When MoHfO5 (Pm) is calculated with GGA-PBEsol (remark: doubtful: it includes the strain energy of another functional's geometry), the enthalpy of formation is -2.50 eV per atom.
When AlCu6Ir (R-3m) ((0001) biaxial strain, ε = -3%) is calculated with r2SCAN meta-GGA, the atomic volume is 11.8 Å³ per atom.
We ran GGA-PBE on zinc-blende gallium(III) phosphide (F-43m) ((001) biaxial strain, ε = -1%) and found that its elastic strain energy is 1.929 meV/atom and its mean in-plane normal stress in the tension-positive convention is -1.385 GPa.
We ran PET-OMAD-S+D3(BJ) (machine-learned potential) on Ga6Te2Se3S (Cm) and found that its atomic volume is 24.4 Å³ per atom.
We ran GGA-PBEsol on Zn2Cu3S5 (I4/mmm) (remark: without LO-TO splitting) and found that its highest Γ-point phonon frequency is 284 1/cm.
We ran GGA-PBE on ordered Ge0.2Si0.8 (Cm) and found that its enthalpy of formation is 0.01 eV per atom.
We ran r2SCAN meta-GGA on SnC (tin carbide) (P6_3mc) (input structure: variant 1 in space group P63mc) and found that its atomic volume is 16.1 Å³ per atom.
We ran GGA-PBE on Zn2CdS3 (Imm2) (under biaxial strain of +1% in the (100) plane, other dimensions fixed) and found that its mean nearest-neighbour distance is 2.407 Å, its d_min(S–first shell) is 2.374 Å and its longest S–neighbour distance in the first coordination sphere is 2.582 Å.
When TaIrAl2 (I-4m2) is calculated with GGA-PBEsol, the density is 11.76 g/cm^3, the mean nearest-neighbour distance is 2.731 Å, the lattice constant a is 3.862 Å, the unit-cell edge length c is 8.086 Å and the ⟨dNN⟩ (Ir site, 12-fold coordination) is 2.774 Å.
When ScIn2BN4 (P3m1) is calculated with r2SCAN+SOC, the electron effective mass is 0.21 m0.
When WCoNiPdSi8 (R3m) is calculated with GGA-PBE, the density is 6.006 g/cm^3, the mean nearest-neighbour distance is 2.375 Å, the lattice constant a is 3.788 Å, the unit-cell edge length c is 42.22 Å and the ⟨dNN⟩ (W site, 8-fold coordination) is 2.582 Å.
When an isolated sheet of ordered Hf0.5Zr0.5Se2 (uniaxial strain of -1.2% in the sheet plane, transverse to the shortest primitive vector) is calculated with GGA-PBE (remark: doubtful: the gap is so narrow that the bands may be inverted), the electron effective mass is 0.28 m0.
We ran GGA-PBEsol on CuAu-type Ga0.5In0.5P ((001) biaxial strain, ε = +2.4%) and found that its relative change in the (001) interplanar spacing is -2.444 %.
We ran r2SCAN meta-GGA on Y2GeSiO7 (Cm) (under biaxial strain of +1% in the (010) plane, other dimensions fixed) and found that its electron effective mass is 0.48 m0.
When Cd2SeSO8 (Amm2) is calculated with GGA-PBEsol, the enthalpy of formation is -1.19 eV per atom.
When CaCu5-type YCu5 (P6/mmm) (-1.5% biaxial strain in the (0001) plane) is calculated with optB88-vdW (remark: doubtful: the average over energy may be far from the value at the Fermi level itself, and can even change the other way), the electronic density of states near the Fermi level (within about 0.2 eV) is 0.502 states/eV per atom.